Calculated properties

| compound | space group | theory | remark | CdBiAsO$_{5}$–CdSbAsO$_{5}$ mixing energy (P-1 endmembers as reference) [meV per atom] |
|---|---|---|---|---|
| triclinic Cd$_{2}$BiSbAs$_{2}$O$_{10}$ | P1 | LDA | doubtful: it includes the strain energy of another functional's geometry | -2.448 |